Relaxed structures from a DFT study of the reaction La-O-H* + InMe3 → La-O-InMe2* + CH4 (next cycle's ligand exchange; following O-H* + LaCp3 → O-La(C5H5)2* + CpH and then O-La(C5H5)2* + H2O → O-La(C5H5)(OH)* + CpH and then O-La(C5H5)(OH)* + H2O → O-La(OH)2* + CpH; the grafted La is bonded to two O and two OH of the surface) on α-cristobalite SiO2(101) with 4.9 single silanols per nm²

They can include metastable forms, forms that only their symmetry keeps from distorting, and reference structures, such as a clean host or a free molecule. Many lattices were held, and may come from another functional. Learned potentials proposed many of the starting structures, and made any amorphous part.

A slab (2 C, 22 H, 1 In, 1 La, 66 O and 32 Si atoms), relaxed in r2SCAN+rVV10 with the first 40 atoms held:
124
Lattice="12.8567 0 0 -2.0524 12.6918 0 0 0 27.5" pbc="T T F"
H 7.08 2.814 6
H 3.353 5.987 6
H -0.375 9.16 6
H 8.755 12.333 6
H 1.73 0.184 6.474
H 10.859 3.357 6.474
H 7.132 6.53 6.474
H 3.405 9.703 6.474
O 5.86 1.102 7.332
O 2.133 4.275 7.332
O 11.262 7.448 7.332
O 7.535 10.621 7.332
Si 6.589 2.542 7.355
Si 2.862 5.715 7.355
Si -0.866 8.888 7.355
Si 8.264 12.061 7.355
Si 2.254 0.294 7.843
O 9.266 0.518 7.774
Si 11.383 3.467 7.843
O 5.539 3.691 7.774
Si 7.656 6.64 7.843
O 1.812 6.864 7.774
Si 3.929 9.813 7.843
O 10.942 10.037 7.774
O 0 2.816 7.898
O 9.129 5.989 7.898
O 5.402 9.162 7.898
O 1.675 12.335 7.898
Si 5.232 0.017 8.345
O 2.383 1.84 8.29
Si 1.505 3.19 8.345
O 11.512 5.013 8.29
Si 10.634 6.363 8.345
O 7.785 8.186 8.29
Si 6.907 9.536 8.345
O 4.058 11.358 8.29
O 7.806 2.577 8.414
O 4.078 5.75 8.414
O 0.351 8.923 8.414
O 9.48 12.096 8.414
Si 5.379 4.893 8.846
Si 9.106 1.719 8.853
O 10.407 2.677 8.866
O 6.68 5.85 8.866
Si 1.653 8.065 8.86
O 2.954 9.022 8.862
Si 10.775 11.236 8.852
O -0.777 12.19 8.866
O 5.259 0.671 9.819
O 1.522 3.805 9.84
O 10.666 7.01 9.819
O 6.904 10.192 9.821
O 5.199 4.296 10.337
O 10.521 10.656 10.336
O 8.921 1.147 10.356
O 1.501 7.487 10.363
Si 4.506 0.448 11.224
O 9.159 5.376 11.218
Si 9.97 6.782 11.247
O 1.652 11.739 11.18
O 0.019 2.193 11.282
Si 0.855 3.586 11.292
O 5.411 8.584 11.254
Si 6.23 9.982 11.268
O 3.552 1.707 11.549
O -0.138 4.828 11.603
O 8.952 7.996 11.554
O 5.242 11.208 11.618
Si 9.357 1.386 11.897
Si 5.642 4.563 11.865
Si 1.92 7.77 11.91
Si 11.028 10.858 11.862
O -0.366 10.225 12.034
O 10.813 0.767 12.209
O 9.484 2.959 12.249
O 7.111 3.962 12.197
O 5.756 6.138 12.178
O 2.02 9.342 12.223
O -1.722 12.428 12.229
O 3.386 7.172 12.258
O 5.643 0.433 12.402
Si 12.379 1.12 12.4
O 1.992 3.587 12.445
Si 8.67 4.345 12.371
O 11.111 6.783 12.392
Si 4.949 7.52 12.391
O 7.402 9.976 12.384
Si 1.15 10.711 12.361
Si -0.396 5.955 12.74
Si 8.716 9.098 12.719
O 8.238 0.681 12.843
Si 3.337 2.737 12.809
O 4.612 3.787 12.841
O 0.847 6.982 12.837
O 9.988 10.084 12.841
Si 4.961 12.286 12.791
O 8.927 5.024 13.834
O 1.336 11.407 13.775
O -0.209 1.754 13.881
O 5.333 8.131 13.86
H 9.848 5.007 14.138
H 6.288 8.146 14.057
O 8.339 8.326 14.11
H 0.714 1.728 14.171
O 3.25 1.974 14.195
H 5.87 2.886 14.196
O -0.755 5.235 14.162
H 8.724 7.451 14.249
O 4.6 11.701 14.227
H 7.145 2.037 14.372
H -0.313 4.401 14.358
O 6.268 2.193 14.75
La 4.58 0.202 14.934
H 2.057 9.35 14.946
H 3.007 7.876 15.267
C 2.77 8.879 15.622
H 7.165 10.644 15.654
In 4.539 10.077 15.763
C 6.562 10.198 16.448
H 2.316 8.816 16.614
H 6.977 9.22 16.695
O 3.39 11.803 16.802
H 6.616 10.843 17.328
H 3.442 11.754 17.759

A slab (2 C, 22 H, 1 In, 1 La, 66 O and 32 Si atoms), relaxed in r2SCAN+rVV10 with the first 40 atoms held:
124
Lattice="12.8567 0 0 -2.0524 12.6918 0 0 0 27.5" pbc="T T F"
H 7.08 2.814 6
H 3.353 5.987 6
H -0.375 9.16 6
H 8.755 12.333 6
H 1.73 0.184 6.474
H 10.859 3.357 6.474
H 7.132 6.53 6.474
H 3.405 9.703 6.474
O 5.86 1.102 7.332
O 2.133 4.275 7.332
O 11.262 7.448 7.332
O 7.535 10.621 7.332
Si 6.589 2.542 7.355
Si 2.862 5.715 7.355
Si -0.866 8.888 7.355
Si 8.264 12.061 7.355
Si 2.254 0.294 7.843
O 9.266 0.518 7.774
Si 11.383 3.467 7.843
O 5.539 3.691 7.774
Si 7.656 6.64 7.843
O 1.812 6.864 7.774
Si 3.929 9.813 7.843
O 10.942 10.037 7.774
O 0 2.816 7.898
O 9.129 5.989 7.898
O 5.402 9.162 7.898
O 1.675 12.335 7.898
Si 5.232 0.017 8.345
O 2.383 1.84 8.29
Si 1.505 3.19 8.345
O 11.512 5.013 8.29
Si 10.634 6.363 8.345
O 7.785 8.186 8.29
Si 6.907 9.536 8.345
O 4.058 11.358 8.29
O 7.806 2.577 8.414
O 4.078 5.75 8.414
O 0.351 8.923 8.414
O 9.48 12.096 8.414
Si 5.377 4.892 8.843
Si 10.777 11.238 8.849
Si 9.106 1.717 8.851
O 10.405 2.677 8.865
O 6.68 5.847 8.868
Si 1.655 8.066 8.86
O 2.956 9.023 8.863
O -0.776 12.191 8.865
O 5.275 0.673 9.818
O 1.536 3.815 9.835
O 10.629 6.996 9.833
O 6.91 10.202 9.815
O 8.927 1.117 10.343
O 5.168 4.287 10.326
O 10.541 10.658 10.337
O 1.51 7.491 10.365
Si 4.537 0.441 11.228
O 5.48 8.552 11.25
O 1.699 11.725 11.182
O 0.027 2.209 11.264
Si 0.873 3.595 11.287
O 9.187 5.377 11.316
Si 9.993 6.783 11.298
Si 6.26 9.972 11.268
O 3.571 1.688 11.557
O -0.108 4.838 11.608
O 8.978 7.994 11.646
O 5.238 11.168 11.634
Si 5.657 4.523 11.843
Si 11.078 10.886 11.848
Si 9.387 1.352 11.877
Si 1.959 7.763 11.905
O -0.327 10.229 12.022
O 7.117 3.876 12.103
O 10.85 0.735 12.172
O 9.513 2.924 12.215
O 5.798 6.094 12.169
O 3.432 7.161 12.221
O 2.062 9.333 12.232
O -1.651 12.458 12.194
O 5.679 0.431 12.405
Si 12.406 1.124 12.375
O 2.012 3.576 12.439
Si 8.657 4.282 12.385
O 11.172 6.8 12.4
Si 5 7.481 12.37
O 7.444 10.001 12.368
Si 1.192 10.701 12.363
O 8.288 0.632 12.833
Si 3.351 2.724 12.809
O 4.631 3.767 12.843
Si -0.349 5.957 12.757
O 0.903 6.976 12.847
Si 8.769 9.154 12.751
O 10.03 10.154 12.849
Si 4.99 12.271 12.791
O 5.379 8.085 13.848
O 1.374 11.401 13.777
O -0.2 1.75 13.862
O 8.757 4.827 13.909
H 6.324 8.031 14.068
H 0.722 1.732 14.156
O 3.259 1.963 14.197
H 5.835 2.92 14.218
H 9.625 5.097 14.233
O -0.673 5.24 14.183
O 8.48 8.409 14.176
O 4.625 11.696 14.235
H -0.31 4.36 14.327
H 7.163 2.194 14.527
O 6.235 2.24 14.789
La 4.61 0.208 14.927
H 8.557 8.936 14.977
H 2.988 7.885 15.085
H 1.992 9.364 15.083
C 2.784 8.823 15.601
H 7.162 10.609 15.587
In 4.54 10.045 15.713
C 6.584 10.12 16.376
H 2.45 8.603 16.619
H 6.98 9.122 16.578
O 3.414 11.746 16.782
H 6.671 10.72 17.284
H 3.264 11.553 17.71

A slab (2 C, 22 H, 1 In, 1 La, 66 O and 32 Si atoms), relaxed in r2SCAN+rVV10 with the first 40 atoms held:
124
Lattice="12.8567 0 0 -2.0524 12.6918 0 0 0 27.5" pbc="T T F"
H 7.08 2.814 6
H 3.353 5.987 6
H -0.375 9.16 6
H 8.755 12.333 6
H 1.73 0.184 6.474
H 10.859 3.357 6.474
H 7.132 6.53 6.474
H 3.405 9.703 6.474
O 5.86 1.102 7.332
O 2.133 4.275 7.332
O 11.262 7.448 7.332
O 7.535 10.621 7.332
Si 6.589 2.542 7.355
Si 2.862 5.715 7.355
Si -0.866 8.888 7.355
Si 8.264 12.061 7.355
Si 2.254 0.294 7.843
O 9.266 0.518 7.774
Si 11.383 3.467 7.843
O 5.539 3.691 7.774
Si 7.656 6.64 7.843
O 1.812 6.864 7.774
Si 3.929 9.813 7.843
O 10.942 10.037 7.774
O 0 2.816 7.898
O 9.129 5.989 7.898
O 5.402 9.162 7.898
O 1.675 12.335 7.898
Si 5.232 0.017 8.345
O 2.383 1.84 8.29
Si 1.505 3.19 8.345
O 11.512 5.013 8.29
Si 10.634 6.363 8.345
O 7.785 8.186 8.29
Si 6.907 9.536 8.345
O 4.058 11.358 8.29
O 7.806 2.577 8.414
O 4.078 5.75 8.414
O 0.351 8.923 8.414
O 9.48 12.096 8.414
Si 9.108 1.719 8.848
Si 5.377 4.893 8.842
O 10.406 2.678 8.865
O 6.679 5.849 8.867
Si 1.649 8.066 8.854
O 2.956 9.017 8.866
Si 10.78 11.237 8.853
O -0.774 12.194 8.864
O 5.277 0.65 9.828
O 1.551 3.82 9.831
O 10.639 7.005 9.828
O 6.899 10.178 9.831
O 8.935 1.125 10.342
O 5.18 4.278 10.322
O 1.442 7.492 10.349
O 10.575 10.663 10.347
Si 4.562 0.407 11.247
O 0.079 2.167 11.236
O 1.756 11.674 11.244
Si 0.892 3.57 11.279
O 9.174 5.393 11.283
Si 9.995 6.791 11.29
O 5.459 8.557 11.299
Si 6.276 9.957 11.302
O 3.58 1.645 11.57
O -0.12 4.785 11.607
O 9.001 8.009 11.649
O 5.282 11.178 11.684
Si 5.678 4.515 11.836
Si 9.422 1.379 11.863
Si 1.936 7.698 11.879
Si -1.748 10.869 11.866
O 10.877 0.743 12.149
O 7.139 3.87 12.102
O 3.406 7.049 12.077
O -0.292 10.217 12.051
O 9.557 2.953 12.189
O 5.817 6.087 12.164
O -1.624 12.441 12.229
Si 4.948 7.434 12.349
O 2.081 9.251 12.28
O 5.707 0.432 12.421
Si 12.435 1.112 12.365
O 2.033 3.559 12.43
Si 8.677 4.297 12.364
O 11.175 6.765 12.393
O 7.457 9.97 12.4
Si 1.235 10.639 12.414
O 8.323 0.687 12.837
Si 3.371 2.71 12.799
O 4.654 3.747 12.831
Si -0.362 5.904 12.754
O 0.903 6.908 12.846
Si 8.795 9.143 12.796
Si 5.043 12.31 12.813
O 10.061 10.139 12.856
O -0.195 1.781 13.841
O 1.446 11.304 13.844
O 8.792 4.858 13.883
O 5.25 7.938 13.868
H 0.719 1.754 14.159
O 3.283 1.96 14.197
H 5.848 2.929 14.201
H 9.671 5.103 14.2
O -0.692 5.176 14.174
H -0.395 4.264 14.273
H 4.562 8.42 14.341
O 8.624 8.506 14.276
O 4.701 11.794 14.283
H 7.823 7.99 14.419
H 7.162 2.177 14.499
O 6.242 2.256 14.785
La 4.613 0.222 14.918
H 2.983 9.326 15.288
H 7.826 10.711 16.064
H 4.014 8.212 16.242
C 3.629 9.23 16.17
In 5.13 10.781 16.172
H 7.28 12.381 16.327
C 7.138 11.342 16.629
O 3.705 12.313 16.924
H 3.001 9.411 17.045
H 6.067 0.11 17.691
H 7.358 11.24 17.693

A slab (2 C, 22 H, 1 In, 1 La, 66 O and 32 Si atoms), relaxed in r2SCAN+rVV10 with the first 40 atoms held:
124
Lattice="12.8567 0 0 -2.0524 12.6918 0 0 0 27.5" pbc="T T F"
H 7.08 2.814 6
H 3.353 5.987 6
H -0.375 9.16 6
H 8.755 12.333 6
H 1.73 0.184 6.474
H 10.859 3.357 6.474
H 7.132 6.53 6.474
H 3.405 9.703 6.474
O 5.86 1.102 7.332
O 2.133 4.275 7.332
O 11.262 7.448 7.332
O 7.535 10.621 7.332
Si 6.589 2.542 7.355
Si 2.862 5.715 7.355
Si -0.866 8.888 7.355
Si 8.264 12.061 7.355
Si 2.254 0.294 7.843
O 9.266 0.518 7.774
Si 11.383 3.467 7.843
O 5.539 3.691 7.774
Si 7.656 6.64 7.843
O 1.812 6.864 7.774
Si 3.929 9.813 7.843
O 10.942 10.037 7.774
O 0 2.816 7.898
O 9.129 5.989 7.898
O 5.402 9.162 7.898
O 1.675 12.335 7.898
Si 5.232 0.017 8.345
O 2.383 1.84 8.29
Si 1.505 3.19 8.345
O 11.512 5.013 8.29
Si 10.634 6.363 8.345
O 7.785 8.186 8.29
Si 6.907 9.536 8.345
O 4.058 11.358 8.29
O 7.806 2.577 8.414
O 4.078 5.75 8.414
O 0.351 8.923 8.414
O 9.48 12.096 8.414
Si 1.651 8.066 8.848
Si 10.775 11.236 8.839
Si 9.111 1.718 8.855
O 10.409 2.679 8.866
Si 5.376 4.893 8.859
O 6.682 5.846 8.866
O 2.954 9.02 8.867
O -0.778 12.192 8.87
O 5.274 0.641 9.84
O 1.519 3.853 9.813
O 10.644 6.991 9.835
O 6.936 10.179 9.823
O 1.442 7.473 10.333
O 10.516 10.625 10.309
O 8.985 1.124 10.357
O 5.172 4.341 10.365
O 0.096 2.184 11.244
Si 4.609 0.401 11.293
Si 0.871 3.618 11.26
O 9.193 5.357 11.292
Si 9.989 6.766 11.291
O 5.507 8.53 11.278
Si 6.299 9.944 11.282
O 1.761 11.686 11.253
O 3.611 1.63 11.629
O -0.159 4.804 11.621
O 8.992 7.984 11.644
O 5.287 11.154 11.623
Si 1.971 7.694 11.847
Si 11.105 10.807 11.799
Si 9.426 1.363 11.899
Si 5.659 4.531 11.902
O -0.294 10.146 11.899
O 3.436 7.049 12.035
O 7.125 3.882 12.099
O -1.612 12.388 12.141
O 10.91 0.77 12.23
O 9.531 2.932 12.246
O 2.107 9.253 12.223
Si 12.485 1.072 12.312
O 5.8 6.091 12.311
Si 1.208 10.599 12.338
O 2.035 3.627 12.37
Si 8.657 4.287 12.391
O 11.158 6.766 12.413
Si 4.96 7.468 12.379
O 7.478 9.97 12.389
O 5.745 0.382 12.462
O 8.359 0.599 12.838
Si 3.345 2.75 12.789
Si -0.353 5.948 12.758
O 0.931 6.924 12.824
Si 8.798 9.121 12.788
O 10.089 10.102 12.839
Si 5.06 12.244 12.802
O 4.616 3.756 12.865
O 0.054 1.657 13.817
O 1.25 11.207 13.808
H 1.01 1.897 13.891
O 8.78 4.893 13.891
O 5.177 8.086 13.869
H 4.959 9.016 14.022
O 2.968 2.036 14.173
H 9.653 5.176 14.189
O -0.651 5.284 14.216
O 4.911 11.443 14.192
O 8.646 8.5 14.274
H 7.813 8.051 14.46
H 0.062 4.803 14.644
H 9.025 11.703 14.645
H 4.429 11.866 14.959
La 3.491 0.113 15.279
H 9.826 0.098 15.274
C 8.712 12.287 15.513
In 12.313 0.99 15.96
H -1.09 11.54 16.014
O -0.806 12.453 16.147
O 3.499 12.589 16.143
H 1.082 3.098 16.31
H 8.55 11.608 16.351
H -0.583 3.618 16.68
H 6.194 0.068 16.835
C 0.152 2.823 16.817
H 0.356 2.718 17.884

A slab (2 C, 22 H, 1 In, 1 La, 66 O and 32 Si atoms), relaxed in r2SCAN+rVV10 with the first 40 atoms held:
124
Lattice="12.8567 0 0 -2.0524 12.6918 0 0 0 27.5" pbc="T T F"
H 7.08 2.814 6
H 3.353 5.987 6
H -0.375 9.16 6
H 8.755 12.333 6
H 1.73 0.184 6.474
H 10.859 3.357 6.474
H 7.132 6.53 6.474
H 3.405 9.703 6.474
O 5.86 1.102 7.332
O 2.133 4.275 7.332
O 11.262 7.448 7.332
O 7.535 10.621 7.332
Si 6.589 2.542 7.355
Si 2.862 5.715 7.355
Si -0.866 8.888 7.355
Si 8.264 12.061 7.355
Si 2.254 0.294 7.843
O 9.266 0.518 7.774
Si 11.383 3.467 7.843
O 5.539 3.691 7.774
Si 7.656 6.64 7.843
O 1.812 6.864 7.774
Si 3.929 9.813 7.843
O 10.942 10.037 7.774
O 0 2.816 7.898
O 9.129 5.989 7.898
O 5.402 9.162 7.898
O 1.675 12.335 7.898
Si 5.232 0.017 8.345
O 2.383 1.84 8.29
Si 1.505 3.19 8.345
O 11.512 5.013 8.29
Si 10.634 6.363 8.345
O 7.785 8.186 8.29
Si 6.907 9.536 8.345
O 4.058 11.358 8.29
O 7.806 2.577 8.414
O 4.078 5.75 8.414
O 0.351 8.923 8.414
O 9.48 12.096 8.414
Si 1.652 8.063 8.85
Si 10.776 11.234 8.844
Si 9.114 1.721 8.854
O 10.408 2.683 8.865
Si 5.378 4.892 8.853
O 6.68 5.85 8.864
O 2.952 9.023 8.864
O -0.778 12.192 8.869
O 5.256 0.649 9.832
O 1.505 3.849 9.815
O 10.664 7.016 9.819
O 6.874 10.196 9.829
O 5.197 4.305 10.346
O 1.475 7.435 10.325
O 10.523 10.617 10.312
O 9.007 1.144 10.369
O 9.157 5.389 11.216
Si 9.967 6.791 11.248
Si 4.528 0.478 11.262
O 0.088 2.222 11.303
Si 0.861 3.656 11.273
O 5.445 8.582 11.31
Si 6.242 9.987 11.301
O 1.682 11.769 11.294
O 3.567 1.741 11.547
O -0.174 4.855 11.596
O 8.955 8.008 11.566
O 5.246 11.204 11.708
Si 1.953 7.724 11.848
Si 11.079 10.812 11.817
Si 9.447 1.418 11.907
Si 5.662 4.55 11.88
O -0.319 10.171 11.969
O 7.134 3.928 12.145
O 3.406 7.083 12.143
O 2.094 9.299 12.107
O -1.659 12.394 12.14
O 9.544 2.992 12.237
O 5.808 6.126 12.198
O 10.91 0.829 12.3
O 5.686 0.508 12.424
Si 12.5 1.1 12.375
O 2.026 3.714 12.381
Si 8.671 4.346 12.361
O 11.104 6.794 12.401
Si 4.946 7.479 12.4
O 7.443 10.013 12.391
Si 1.198 10.627 12.376
Si -0.389 5.991 12.738
Si 8.745 9.115 12.732
O 8.342 0.675 12.832
Si 3.326 2.807 12.777
O 0.872 6.993 12.814
O 10.038 10.086 12.83
Si 4.999 12.393 12.774
O 4.614 3.803 12.852
O 8.905 5.033 13.825
O 0.126 1.634 13.872
H 1.104 1.813 13.936
O 5.164 8.069 13.898
O 1.34 11.139 13.859
O 3.01 2.04 14.131
O 8.403 8.375 14.144
H 9.813 4.99 14.16
O -0.713 5.309 14.184
H 6.079 8.103 14.206
H 8.731 7.474 14.257
O 4.62 11.888 14.285
H -0.022 4.792 14.608
H 8.642 12.159 14.636
H 5.215 11.311 14.772
La 4.023 0.186 15.18
H -0.438 11.543 15.316
H 9.506 10.925 15.575
C 9.091 11.933 15.606
O -0.337 12.369 15.809
In 12.702 0.658 16.014
H 8.316 11.979 16.374
H 1.286 2.856 16.538
H -0.422 3.223 16.898
C 0.371 2.481 17.004
O 4.909 0.302 17.139
H 5.177 0.269 18.058
H 0.56 2.323 18.067
